optB88-vdW//rev-vdW-DF2 run on elementary step MoO2Cl2* + Si* ⟶ MoO2Cl* + SiCl* on Si-precovered Mo(110) at 16.9 Si per nm², slab cell with a surface area of 1.12 nm² (remark: the same calculation in rev-vdW-DF2 missed its lab check on clean surfaces' barriers; the surface itself rearranges) finished: transition-state energy relative to the separately adsorbed products = 1.70 eV